AuNiSr3 (space group C2/m), (110)-oriented surface, 12.0 Å thick; r2SCAN meta-GGA; surface energy 0.66 J/m²
TiRuSi (space group Pnma), (010) surface, 7.9 Å film; DFT (PBEsol); density of states within about 0.2 eV of the Fermi level 0.804 states/eV per atom
Ta2Fe7NiRh2 (space group P21), middle pair; r2SCAN meta-GGA (remark: doubtful); interaction energy of the pair (negative for attraction) -0.017 eV
In3Si3PTe8 (space group P1), middle pair; r²SCAN+D3(BJ) (remark: doubtful: the moment doesn't fit the electron count, so bands are partly filled on this k-mesh); net spin moment of the cell 0.730 μB; largest spin moment on one atom 0.059 μB